First-principles data

Formula	System	Functional	Remark	min E_seg vs. substitutional solute in bulk Ru (E_seg < 0: segregation favored) [eV]
Sn-doped (11-23)[1-100] symmetric tilt GB in hcp Ru	solute coverage of one atom per 0.83 nm²	DFT-PBEsol	the same calculation in r2SCAN missed its lab check	-1.39